RuNiSi2 (space group P2_1), uniaxially strained by -1% along [010] by DFT (PBEsol) → ΔE vs. the undeformed cell 0.919 meV atom⁻¹, applied uniaxial stress (σ > 0 for tension) -2.421 GPa
Cs4PF (space group Pmn21), +4.5% biaxial strain in the (001) plane by optB88-vdW (remark: doubtful: it relaxed to a cell whose proportions differ from the given one's by over 8%) → ΔE vs. the undeformed cell 5.546 meV atom⁻¹, average in-plane stress (tensile positive) 0.754 GPa
B2NP (space group R3m), uniaxially strained by +2.4% along [0001] by GFN1-xTB (tight binding) → ΔE vs. the undeformed cell 8.435 meV atom⁻¹, applied uniaxial stress (σ > 0 for tension) 12.40 GPa
zinc-blende InN, (111) in-plane biaxial strain of +2% by DFT (r2SCAN) → ΔE vs. the undeformed cell 10.20 meV atom⁻¹, average in-plane stress (tensile positive) 5.296 GPa
In2SbBi (space group P4mm), +1.5% biaxial strain in the (001) plane by PBE+D3(BJ) → ΔE vs. the undeformed cell 2.594 meV atom⁻¹, average in-plane stress (tensile positive) 0.941 GPa
Sc3BSn (space group Pm-3m), uniaxially strained by +2% along [111] by DFT (PBEsol) → ΔE vs. the undeformed cell 3.464 meV atom⁻¹, applied uniaxial stress (σ > 0 for tension) 2.965 GPa
Ga4As3Bi (space group Pmm2), (001) in-plane biaxial strain of -0.75% by SevenNet-0 (machine-learned potential) → ΔE vs. the undeformed cell 0.560 meV atom⁻¹, average in-plane stress (tensile positive) -0.469 GPa
PbSiC2 (space group P3m1), (0001) in-plane biaxial strain of -3% by DFT (PBEsol) → ΔE vs. the undeformed cell 30.04 meV atom⁻¹, average in-plane stress (tensile positive) -12.04 GPa
Sn2GeSi (space group P-4m2), +1% strain along the [110] axis, no transverse cell relaxation by GFN1-xTB (tight binding) → ΔE vs. the undeformed cell 0.758 meV atom⁻¹, applied uniaxial stress (σ > 0 for tension) 0.861 GPa
Co2SnSi (space group Imm2), -1% biaxial strain in the (100) plane by MACE-MPA-0 (machine-learned potential) → ΔE vs. the undeformed cell 2.654 meV atom⁻¹, average in-plane stress (tensile positive) -2.886 GPa
Pb3STe2 (space group I4/mmm), +1.2% uniaxial strain along [001] by DFT (PBEsol) → ΔE vs. the undeformed cell 1.626 meV atom⁻¹, applied uniaxial stress (σ > 0 for tension) 1.386 GPa
SnCSi6 (space group P-42m), -1% biaxial strain in the (001) plane by GFN1-xTB (tight binding) → ΔE vs. the undeformed cell 1.632 meV atom⁻¹, average in-plane stress (tensile positive) -1.322 GPa
Cu3AgBr4 (space group P-43m), (001) in-plane biaxial strain of -1% by DFT (PBE) → ΔE vs. the undeformed cell 0.453 meV atom⁻¹, average in-plane stress (tensile positive) -0.263 GPa
Mg2AuIn (space group Pmm2), +1% biaxial strain in the (010) plane by PET-OMat-S (machine-learned potential) → ΔE vs. the undeformed cell 1.045 meV atom⁻¹, average in-plane stress (tensile positive) 0.788 GPa
Na3BN2 (space group P2_1/c), (100) in-plane biaxial strain of -1.6% by PET-OMat-S (machine-learned potential) → ΔE vs. the undeformed cell 1.920 meV atom⁻¹, average in-plane stress (tensile positive) -1.377 GPa
cubic CuTi2S4, +2% (001) biaxial strain, out-of-plane dimension fixed by DFT (PBE) → ΔE vs. the undeformed cell 8.653 meV atom⁻¹, average in-plane stress (tensile positive) 3.804 GPa
Cd2SSe (space group P4/mmm), uniaxially strained by -1.6% along [001] by MACE-MPA-0 (machine-learned potential) → ΔE vs. the undeformed cell 1.602 meV atom⁻¹, applied uniaxial stress (σ > 0 for tension) -1.455 GPa
Fe7Co (space group Im-3m), (001) in-plane biaxial strain of +1.2% by PET-OMat-S (machine-learned potential) → ΔE vs. the undeformed cell 2.577 meV atom⁻¹, average in-plane stress (tensile positive) 2.944 GPa
HfSSe (space group R3m), uniaxially strained by -2.4% along [1-100] by PBE+D3(BJ) → ΔE vs. the undeformed cell 4.982 meV atom⁻¹, applied uniaxial stress (σ > 0 for tension) -2.816 GPa
A15 V3Ge (space group Pm-3n), (001) in-plane biaxial strain of -4.5% by PET-OMAD-S (machine-learned potential) → ΔE vs. the undeformed cell 56.66 meV atom⁻¹, average in-plane stress (tensile positive) -16.66 GPa
Ta2VN3 (space group P-6), (0001) in-plane biaxial strain of -0.75% by DFT (PBEsol) → ΔE vs. the undeformed cell 2.589 meV atom⁻¹, average in-plane stress (tensile positive) -5.309 GPa
layered perovskite Sr2RuO4 (space group I4/mmm), +2.25% shear strain between [100] and [001] by PET-OMat-S (machine-learned potential) → ΔE vs. the undeformed cell 1.301 meV atom⁻¹, stress in shear 1.346 GPa
MoS2, two-dimensional structure, uniaxial ΔL/L0 = +0.8% along the in-plane direction orthogonal to a shortest lattice vector by GFN1-xTB (tight binding) → ΔE vs. the undeformed cell 0.483 meV atom⁻¹, uniaxial stress (tension positive) 0.614 N/m
Sn3GeTe3Se (space group R3m), (0001) in-plane biaxial strain of -3% by DFT (PBE) → ΔE vs. the undeformed cell 8.596 meV atom⁻¹, average in-plane stress (tensile positive) -1.353 GPa
InGaO3 (space group Cm), (010) in-plane biaxial strain of -1.6% by PET-MAD-S 1.6 (machine-learned potential) → ΔE vs. the undeformed cell 5.280 meV atom⁻¹, average in-plane stress (tensile positive) -4.379 GPa
NbCoSn (space group F-43m), +1.5% biaxial strain in the (001) plane by DFT (PBE) → ΔE vs. the undeformed cell 7.651 meV atom⁻¹, average in-plane stress (tensile positive) 4.612 GPa
InSnO3Br (space group Pmmm), (001) in-plane biaxial strain of +0.8% by DFT (PBEsol) → ΔE vs. the undeformed cell 1.698 meV atom⁻¹, average in-plane stress (tensile positive) 2.281 GPa
YScTa2O8 (space group P2), +2% strain along the [010] axis, no transverse cell relaxation by DFT (PBE) → ΔE vs. the undeformed cell 2.918 meV atom⁻¹, applied uniaxial stress (σ > 0 for tension) 3.750 GPa
Ga2Al2GeO8 (space group C2/m), +2% uniaxial strain along [001] by DFT (PBEsol) → ΔE vs. the undeformed cell 3.214 meV atom⁻¹, applied uniaxial stress (σ > 0 for tension) 5.152 GPa
Cd2TiSnO6 (space group R3), (0001) in-plane biaxial strain of +1% by PET-OMAD-S (machine-learned potential) → ΔE vs. the undeformed cell 2.309 meV atom⁻¹, average in-plane stress (tensile positive) 2.956 GPa
AuCuSn2 (space group P-3m1), +1.6% biaxial strain in the (0001) plane, other dimensions held by PET-MAD-S 1.6 (machine-learned potential) → ΔE vs. the undeformed cell 5.807 meV atom⁻¹, average in-plane stress (tensile positive) 2.723 GPa
PbSe, two-dimensional structure, +2.4% in-plane biaxial strain by PET-OMAD-S (machine-learned potential) → ΔE vs. the undeformed cell 12.23 meV atom⁻¹, average in-plane stress (tensile positive) 1.629 N/m